First-principles data

DFT (r2SCAN) gives an O atom (neighbours Ga at 1.86 Å (which has 4 O), Zn at 1.93 Å (4 O), In at 2.05 Å (5 O)) in underdense amorphous InGaZnO4 of density 5.53 g/cm³ (defect-free, quenched sample 3) (remark: not checked against measurements; a learned potential made the glass) an O 1s BE shift (initial state only) vs. mean O BE of the defect-free film of -0.26 eV.